{"formula": "Al₂PtRh", "sg": "Cmmm", "case": "neutral aluminum-on-platinum antisite, 32-atom cell", "xc": "MS-PBEl", "D(E) averaged from about 0.4 eV below to about 0.4 eV above E_F [states/eV per atom]": 0.319}
{"formula": "USb2", "sg": "P4/nmm", "case": "neutral U interstitial, 24-atom cell", "xc": "r²SCAN", "D(E) averaged from about 0.4 eV below to about 0.4 eV above E_F [states/eV per atom]": 0.956, "spin polarization near E_F [%]": 22.82, "total magnetic moment per cell [μB]": 1.517, "maximum site-projected spin moment [μB]": 2.174}